- C$_{7}$H$_{13}$Cl$_{2}$N in P2$_{1}$2$_{1}$2$_{1}$, at a pressure of 1 GPa: optB88-vdW calculated bandgap 4.92 eV
- NiMnSrGe$_{2}$ in F222, atomic ordering with I-4m2 symmetry: r2SCAN unit-cell parameter a 5.951 angstrom, unit-cell parameter b 5.952 angstrom, unit-cell edge length c 10.61 angstrom, mass density 6.127 g/cm3, mean nearest-neighbour distance 2.619 angstrom
- InGdS$_{2}$ in R-3m: HSE06 average electron effective mass 0.96 m_0
- GeIBr$_{2}$ in C2/m: HSE06+D3 calculated bandgap 3.24 eV
- NiCaSi$_{2}$ in P6$_{3}$/mmc, under uniaxial strain of +1% in the [0001] direction: r2SCAN unit-cell parameter a 3.853 angstrom, unit-cell edge length c 10.80 angstrom, mass density 3.708 g/cm3, mean nearest-neighbour distance 2.494 angstrom, minimum first-shell distance around Si 2.320 angstrom, maximum first-shell Si–neighbour separation r$_{max}$ 2.585 angstrom
- Mn$_{4}$YLaSi$_{4}$ in Cmmm: PBEsol frequency of the lowest Γ-point optical mode (negative values denote imaginary frequencies) 103.5 cm^-1
- SrCa3Rh2Ag2N2 in Fmmm: vdW-DF2 near-Fermi-level density of states (DOS, window half-width ≈ 0.2 eV) 0.414 states/eV per atom
- Zn$_{4}$Mg$_{3}$CdSe$_{8}$ in P3m1: vdW-DF3-opt1 calculated bandgap 1.10 eV
- Al$_{3}$Ag$_{3}$Co$_{2}$ in P4/mmm, at a pressure of 2.5 GPa: LDA V/N 13.3 Å^3/atom
- Mn$_{3}$Si$_{2}$Te$_{6}$ in P-31c: HSEsol (remark: not the ground state) magnetic moment per atom 1.36 Bohr magnetons per atom
- Zr$_{3}$HfSe$_{8}$ in P-4m2: PBE0@PBE calculated smallest valence-to-conduction band gap at the same k-point 1.944 eV
- Pb$_{2}$Zr$_{3}$HfAs$_{2}$ in P-3m1, P-3m1-type order, 0% pairs of dissimilar atoms: mBEEF (remark: doubtful: it includes the strain energy of another functional's geometry) E$_{f}$ -0.73 eV/atom
- Zn$_{4}$Mg$_{4}$S$_{7}$Se in P3m1, (10-10) plane strained biaxially by +3%: HSE06 unit-cell edge length c 26.61 angstrom, mass density 3.062 g/cm3, mean nearest-neighbour distance 2.413 angstrom, minimum first-shell distance around Se 2.520 angstrom, maximum first-shell Se–neighbour separation r$_{max}$ 2.627 angstrom, out-of-plane strain ε$_{⊥}$ for the (10-10) orientation -2.557 %
- Al$_{6}$WNb in Cmmm: OFR2 calculated bandgap 0.00 eV
- Ga$_{2}$S$_{2}$Te in I4$_{1}$md: LAK (remark: doubtful: the cell may not be fully relaxed) average electron effective mass 0.44 m_0
- Mn$_{6}$B$_{2}$Si in Immm: r2SCAN near-Fermi-level density of states (DOS, window half-width ≈ 0.4 eV) 1.031 states/eV per atom
- spinel Al$_{2}$CdO$_{4}$, at a pressure of 4 GPa: HSE06 bulk modulus B 213 GPa
- PbHg$_{4}$Se$_{4}$Te in Imm2: PBEsol E$_{f}$ -0.17 eV/atom
- Ta$_{4}$C$_{3}$P in R-3m: r2SCAN V/N 12.3 Å^3/atom
- Ni$_{3}$Ru$_{3}$Ge$_{2}$Si$_{2}$ in Cm, (010) plane strained biaxially by +0.5%: SevenNet-l3i5 (machine-learned potential) strain energy E$_{s}$ 0.249 meV atom⁻¹, ⟨σ$_{∥}$⟩ (tension positive) 0.556 GPa
- PtFeO$_{3}$ in R-3: PBEsol+DMFT (remark: not the ground state) largest long-lived d-shell local moment in the paramagnetic state 3.806 μB, largest instantaneous d-electron local moment 3.845 μB
- In$_{4}$SiS$_{4}$ in Cc, ε = +2% along [010], all other strain components zero: PBEsol (remark: doubtful) average electron effective mass 0.26 m_0
- GeSi$_{7}$ in R-3m: r2SCAN V/N 20.4 Å^3/atom
- Al$_{2}$ZnPt$_{5}$ in Cmmm: PET-OMat-S (machine-learned potential) (remark: without LO-TO splitting) highest optical phonon frequency at Γ 246 cm^-1